Calculated properties

Ni₃InSn₂ (space group P6/mmm), magnesium atom occupying an indium lattice site, 1 of 6 replaced
functional: MACE-MPA-0 (machine-learned potential)
substitution energy E_sub: -0.06 eV

USbTe (space group P4/nmm), hafnium atom occupying a uranium lattice site, 1 of 8 replaced
functional: hybrid DFT (HSE06)
remark: doubtful: it includes the strain energy of another functional's geometry
substitution energy E_sub: 1.18 eV

Sr₅Tl₃ (space group Fmmm), gallium atom occupying a thallium lattice site (10-fold site), 1 of 12 replaced
functional: MACE-MPA-0 (machine-learned potential)
substitution energy E_sub: 0.31 eV

Hf₄ZnGaN₂ (space group P6̄m2), mercury atom occupying a zinc lattice site, 1 of 4 replaced
functional: BEEF-vdW
substitution energy E_sub: 0.34 eV

aluminum (space group I4/mmm), substitutional beryllium dopant, 1 of 36 replaced
functional: DFT (PBEsol)
substitution energy E_sub: 0.70 eV

CoPtNiAl₃ (space group P4/mmm), lithium atom occupying a nickel lattice site, 1 of 8 replaced
functional: MS1
remark: doubtful: it includes the strain energy of another functional's geometry
substitution energy E_sub: 1.16 eV

Ba₂SrSeO₆ (space group Fm3̄m), arsenic atom occupying an oxygen lattice site, 1 of 24 replaced
functional: DFT (r2SCAN)
substitution energy E_sub: 7.13 eV

cesium pentafluoroaluminate (space group P4/mmm), silicon atom occupying an aluminum lattice site, 1 of 4 replaced
functional: MACE-MPA-0 (machine-learned potential)
substitution energy E_sub: 2.11 eV